DFT results

Compound	Case	Theory	Result
α-aluminum(III) oxide	substitutional iron impurity at the aluminum site, charge -2, spin 3/2, about C3 symmetry, nucleus: Al with 6 O at 1.77 to 2.03 Å, 3.1 Å from the atom with the most spin, mean of 3 alike	DD-PBE0 on HSE06 geometries	²⁷Al nuclear quadrupole coupling constant (NQCC) -6.44 MHz; Voronoi spin population of the atom 0.000 electrons
wurtzite aluminium nitride	interstitial carbon atom, charge +1, spin 1/2, about Cs symmetry, nucleus: Al with 3 N at 1.85 to 1.86 Å and 1 C at 1.95 Å, 2.72 Å from the atom with the most spin, mean of 2 alike	HSE06	²⁷Al nuclear quadrupole coupling constant (NQCC) 9.99 MHz; η_Q 0.18; Voronoi spin population of the atom 0.064 electrons; s-projected spin magnetization within the atom's PAW sphere 0.015 electrons; atomic p spin population ρ_p (PAW sphere) 0.034 electrons; integrated d spin density inside the atomic PAW sphere 0.011 electrons